DFT results

Fe1 S1 Se1 [Pmn21], at 600 K | r²SCAN | frequency at which the normalised accumulated lattice thermal conductivity for 100 nm crystallites reaches 50%: 134 cm⁻¹ | frequency at which the normalised accumulated lattice thermal conductivity for 100 nm crystallites reaches 90%: 255 cm⁻¹
Be1 In2 Se4 [I-42m], at 300 K | r2SCAN+rVV10 | frequency at which the normalised accumulated lattice thermal conductivity for 100 nm crystallites reaches 50%: 46 cm⁻¹ | frequency at which the normalised accumulated lattice thermal conductivity for 100 nm crystallites reaches 90%: 84 cm⁻¹